First-principles data

| crystal | space group | system | method | remark | F nearest-neighbour distance at the dislocation core (q = +1) [Å] | q_Löwdin(F) at the dislocation core, defect charge q = +1 [e] | separation between the most favourable binding site and the centre of the dislocation core in charge state +1 [Å] | excess Voronoi volume, in the undecorated dislocation core, of the lowest-energy site for defect charge +1 [%] |
|---|---|---|---|---|---|---|---|---|
| cubic Ge | Fd3̄m, cubic | interstitial fluorine atom at a pure-edge Lomer dislocation, Burgers vector 1/2⟨110⟩, line along ⟨110⟩, glide plane (001), core structure: 5/7 ring, one defect per 16.1 Å of line | r2SCAN | the crystal between the cell's cores is strongly sheared | 1.97 | -0.45 | 2.2 | 10.9 |
| hexagonal SiC | P6₃mc, hexagonal | F_C at the Si-core 90° Shockley partial in the basal plane, 4H polytype, Burgers vector 1/3⟨1-100⟩, line along ⟨11-20⟩, glide plane (0001), core structure: glide set, with the single-period reconstruction, one defect per 12.3 Å of line | r2SCAN | - | 1.71 | -0.43 | 1.1 | -0.3 |